Formula & Space group & Case & Method & Result & expt. \\
\hline
hafnium nitride & P63mc & (11-20) facet, 8.6 Å film & DFT-PBE & electron work function 3.59 eV & HfN (Fm-3m): work function 3.7 eV \\
ordered CaSn0.5Ge0.5 & - & slab model of the (010) surface, about 9 Å thick (on the ordered crystal's own axes) & optB88-vdW & calculated band gap 0.00 eV & - \\